| compound | symmetry | functional | result |
|---|---|---|---|
| rhodium oxyhydroxide | P2_13, No. 198 | r²SCAN+D4 | density 7.29 g/cm³; energy above competing phases 36 meV/atom |
| Cs2AuSb | Cmcm, No. 63 | DFT (PBE) | density 5.50 g/cm³; energy above competing phases -67 meV/atom; cohesive energy 2.31 eV/atom |